Computed values

melt-quenched amorphous 34.2Al2O3-52.3BaO-13.4MgO (mol%); r2SCAN with HSE06's shift (remark: a learned potential made the glass); theoretical Tauc gap 5.06 eV; optical constant n at 633 nm 1.725
amorphous Al62Hf24Sc14 oxide; r2SCAN meta-GGA (remark: a learned potential made the glass); DC dielectric constant 12.8
melt-quenched amorphous Ge30In18Te52; r2SCAN+rVV10 (remark: a learned potential made the glass); volumetric mass density 5.663 g/cc; Young's modulus of elasticity 28.4 GPa; ⟨CN⟩ 3.18; mean bond length 2.788 Å; E_form -0.0879 eV/atom
melt-quenched amorphous B0.51Si0.27Al0.22O0.922N0.475; r2SCAN with HSE06's shift (remark: a learned potential made the glass); theoretical Tauc gap 5.44 eV; optical constant n at 633 nm 1.692
amorphous La44Si36Ta13Al7 oxynitride with 5% N; HSE06 hybrid DFT (remark: a learned potential made the glass); theoretical band gap Eg including band-tail states 4.89 eV
melt-quenched amorphous Ge22Te64Se14; r2SCAN+rVV10 (remark: a learned potential made the glass); volumetric mass density 5.228 g/cc; Young's modulus of elasticity 18.3 GPa; ⟨CN⟩ 2.55; mean bond length 2.646 Å; E_form 0.0252 eV/atom
melt-quenched amorphous Ge29Si18Se53; r2SCAN+rVV10 (remark: a learned potential made the glass); volumetric mass density 4.061 g/cc; Young's modulus of elasticity 23.8 GPa; ⟨CN⟩ 2.91; mean bond length 2.410 Å; E_form -0.211 eV/atom
amorphous Hf54Zr32La14 oxide; r2SCAN+rVV10 (remark: a learned potential made the glass); volumetric mass density 7.565 g/cc; Young's modulus of elasticity 125 GPa; average cation coordination number 6.38; mean bond length 2.169 Å; E_form -3.71 eV/atom
melt-quenched amorphous 38.9Al2O3-41.7SiO2-19.4TiO2 (mol%); r2SCAN+rVV10 (remark: a learned potential made the glass); volumetric mass density 2.907 g/cc; Young's modulus of elasticity 105 GPa; average cation coordination number 4.43; mean bond length 1.768 Å; E_form -3.11 eV/atom
melt-quenched amorphous 45.6SiO2-22.2Al2O3-27.8TiO2-4.4P2O5 (mol%); r2SCAN meta-GGA (remark: a learned potential made the glass); DC dielectric constant 6.79
melt-quenched amorphous Sb44As22Te34; r2SCAN meta-GGA (remark: a learned potential made the glass); DC dielectric constant 45.4
melt-quenched amorphous 42.1Al2O3-23.1Y2O3-34.7SiO2 (mol%); r2SCAN+rVV10 (remark: a learned potential made the glass); volumetric mass density 3.634 g/cc; Young's modulus of elasticity 113 GPa; average cation coordination number 4.90; mean bond length 1.952 Å; E_form -3.37 eV/atom
amorphous As29Ge5Te66; r2SCAN with HSE06's shift (remark: a learned potential made the glass); optical constant n at 1550 nm 4.445
melt-quenched amorphous Ge31S50Se19; r2SCAN meta-GGA (remark: a learned potential made the glass); DC dielectric constant 6.03
melt-quenched amorphous 46.9SnO2-38.9ZnO-14.3In2O3 (mol%); r2SCAN meta-GGA (remark: a learned potential made the glass); DC dielectric constant 16.1
melt-quenched amorphous 62.4In2O3-20.5SiO2-8.5Ga2O3-8.5HfO2 (mol%); r2SCAN with HSE06's shift (remark: a learned potential made the glass); optical constant n at 633 nm 2.010
amorphous Zn67Ga25In8 oxide; r2SCAN+rVV10 (remark: a learned potential made the glass); volumetric mass density 5.554 g/cc; Young's modulus of elasticity 90.8 GPa; average cation coordination number 4.33; mean bond length 1.975 Å; E_form -1.69 eV/atom
amorphous In82Sn10W8 oxide; r2SCAN+rVV10 (remark: a learned potential made the glass); volumetric mass density 6.894 g/cc; Young's modulus of elasticity 103 GPa; average cation coordination number 5.74; mean bond length 2.132 Å; E_form -1.83 eV/atom
melt-quenched amorphous 26.7La2O3-26Al2O3-47.3SrO (mol%); r2SCAN+rVV10 (remark: a learned potential made the glass); volumetric mass density 4.864 g/cc; Young's modulus of elasticity 79.1 GPa; average cation coordination number 5.67; mean bond length 2.336 Å; E_form -3.39 eV/atom
melt-quenched amorphous 53HfO2-47SrO (mol%); r2SCAN meta-GGA (remark: a learned potential made the glass); DC dielectric constant 15.2
amorphous Zr53Hf33Al14 oxide; r2SCAN with HSE06's shift (remark: a learned potential made the glass); theoretical Tauc gap 5.31 eV; optical constant n at 633 nm 2.090
melt-quenched amorphous 70.9Al2O3-10.9P2O5-18.2SiO2 (mol%); r2SCAN+rVV10 (remark: a learned potential made the glass); volumetric mass density 2.902 g/cc; Young's modulus of elasticity 118 GPa; average cation coordination number 4.46; mean bond length 1.759 Å; E_form -3.07 eV/atom
melt-quenched amorphous 41.8Al2O3-58.2SiO2 (mol%); r2SCAN with HSE06's shift (remark: a learned potential made the glass); theoretical Tauc gap 6.14 eV; optical constant n at 633 nm 1.576
melt-quenched amorphous Ge31Sb29S25Te15; r2SCAN with HSE06's shift (remark: a learned potential made the glass); optical constant n at 1550 nm 4.339
amorphous Pb36La14Te50 oxide; r2SCAN with HSE06's shift (remark: a learned potential made the glass); theoretical Tauc gap 3.49 eV; optical constant n at 633 nm 2.158
melt-quenched amorphous Ge40Si13Te36Se11; r2SCAN with HSE06's shift (remark: a learned potential made the glass; this method failed a lab check: Tauc gap, between like materials); theoretical Tauc gap 0.630 eV
melt-quenched amorphous 84.2ZrO2-10.5SrO-5.3Ta2O5 (mol%); r2SCAN+rVV10 (remark: a learned potential made the glass); volumetric mass density 5.645 g/cc; Young's modulus of elasticity 119 GPa; average cation coordination number 6.49; mean bond length 2.170 Å; E_form -3.57 eV/atom
melt-quenched amorphous 48.1SnO2-16.2Al2O3-13.6In2O3-22.1WO3 (mol%); r2SCAN meta-GGA (remark: a learned potential made the glass); DC dielectric constant 12.8
melt-quenched amorphous 39.1La2O3-43.8SiO2-17.2Al2O3 (mol%); HSE06 hybrid DFT (remark: a learned potential made the glass); theoretical band gap Eg including band-tail states 5.51 eV
melt-quenched amorphous C67H33 (2.789 g/cc); r2SCAN+rVV10 (remark: a learned potential made the glass); Young's modulus of elasticity 553 GPa; ⟨CN⟩ 3.78; mean bond length 1.498 Å; E_form 0.360 eV/atom; pressure 35 GPa
melt-quenched amorphous 65.8ZnO-24.2Ga2O3-9.9SnO2 (mol%); r2SCAN with HSE06's shift (remark: a learned potential made the glass); optical constant n at 633 nm 1.976
amorphous Si51B36Al13 oxide; r2SCAN+rVV10 (remark: a learned potential made the glass); volumetric mass density 2.205 g/cc; Young's modulus of elasticity 57.7 GPa; average cation coordination number 3.67; mean bond length 1.565 Å; E_form -2.84 eV/atom